gaseous SiCl2(NHtBu), name: (tert-butylamido)dichlorosilicon
functional: G0W0@ωB97X-D3(BJ)//ωB97X-D3(BJ)
remark: not checked against measurements
vertical ionization energy from occupied level 7 (counted from the HOMO, degenerate levels as one): 12.4 eV
vertical ionization energy from occupied level 8 (counted from the HOMO, degenerate levels as one): 12.5 eV
vertical ionization energy from occupied level 9 (counted from the HOMO, degenerate levels as one): 12.7 eV
vertical ionization energy from occupied level 10 (counted from the HOMO, degenerate levels as one): 13.0 eV
vertical ionization energy from occupied level 11 (counted from the HOMO, degenerate levels as one): 13.4 eV
vertical ionization energy from occupied level 12 (counted from the HOMO, degenerate levels as one): 13.9 eV